Simulation summary

Compound; Space group; Method; Formation energy [eV per atom]
In2Tl3LiI6; C2/m, monoclinic; r2SCAN+rVV10; -0.72
SnGa12Mg3; P4/mmm, tetragonal; r2SCAN meta-GGA; 0.03
Zn3Co4Mn2; P-3m1, trigonal; r2SCAN meta-GGA; -0.04
Mg3Al4Ge2; P-62m; r2SCAN meta-GGA; -0.07